When an orthorhombic perovskite SZO(001) slab (No. 62) is calculated with DFT (r2SCAN) (remark: with the H2O and NH3 split), the E<sub>ads</sub>(H<sub>2</sub>O) − E<sub>ads</sub>(NH<sub>3</sub>) on a metal or metalloid ion is -0.83 eV.

We ran r2SCAN+U on the (10-1) surface of MgTi2O5 (C2/c) (on: cation) (remark: with the H2O and NH3 split) and found that its E<sub>ads</sub>(H<sub>2</sub>O) − E<sub>ads</sub>(NH<sub>3</sub>) on a metal or metalloid ion is -0.41 eV.

When a Bi<sub>2</sub>NiO<sub>6</sub>(110) slab (No. 136) is calculated with r2SCAN+U (remark: with the H2O and NH3 split), the E<sub>ads</sub>(H<sub>2</sub>O) − E<sub>ads</sub>(NH<sub>3</sub>) on a metal or metalloid ion is -0.14 eV.

We ran r2SCAN+U on an iron orthosilicate olivine(010) slab (on: cation) (remark: with the H2O and NH3 split) and found that its E<sub>ads</sub>(H<sub>2</sub>O) − E<sub>ads</sub>(NH<sub>3</sub>) on a metal or metalloid ion is -0.33 eV.